Calculated properties

At the PET-OMat-S (machine-learned potential) level, AuCu I (+0.5% biaxial strain parallel to (001)) (remark: doubtful: it relaxed to a cell whose proportions differ from the given one's by over 8%) shows a strain energy E_s of 0.090 meV per atom and an average of the two in-plane principal stresses (tension taken as positive) of 0.187 GPa.